gallium tantalate (GaTaO<sub>4</sub>) [Cmmm, orthorhombic] by DFT (PBEsol) → static ε<sub>r</sub> 43.5
HfZrTi<sub>2</sub>Te<sub>8</sub> [P2/m, monoclinic] by r2SCAN+D3(BJ) → cell volume per atom 28.7 Å³ per atom
TaNi3AlGa [Pmmm] by DFT (PBEsol) → ΔE<sub>f</sub> -0.45 eV atom⁻¹
InSnBi [P-43m, cubic] by DFT (PBEsol) (remark: doubtful) → D(E) averaged from about 0.4 eV below to about 0.4 eV above E<sub>F</sub> 0.557 states/eV per atom